Formula, Space group, Case, Theory, Remark, Result
lithium niobite (LiNbO₂), -, "tin on the niobium site, 1 of 8 replaced", AM05, "doubtful: the moment doesn't fit the electron count, so bands are partly filled on this k-mesh", total magnetic moment per cell 0.875 μ_B; maximum local spin moment 0.129 μ_B
tetragonal Pd₅YTe, "P4/mmm, no. 123", "neutral yttrium vacancy, 28-atom supercell, elemental reference states", HSE06, doubtful: it includes the strain energy of another functional's geometry, formation enthalpy 4.95 eV
monoclinic TiZrHfS₆, "Cm, no. 8", -, r²SCAN+D3(BJ), -, cell volume per atom 21.4 Å3/atom
β-Cu₃Ti, -, -, r2SCAN, -, cell volume per atom 12.6 Å3/atom
rhombohedral Hf₄C₃, "R3̄m, no. 166", -, PBEsol, -, cell volume per atom 13.9 Å3/atom
monoclinic Ga₄ZnMgO₈, "C2/m, no. 12", "silicon on the gallium site (4-fold site), 1 of 8 replaced", r²SCAN+D4, -, energy of substitution 0.12 eV
Zn₉Hf₂Sc, -, "(100)-oriented film, ~8 Å thick, indexed on the ordered crystal's axes, outermost Zn replaced by Ga", HSE06, -, vacuum work function 4.13 eV
Ag2Cu, P3m1, "Li substituting for Ag (site 6 of 6), 1 in 24", HSE06, -, energy of substitution -0.48 eV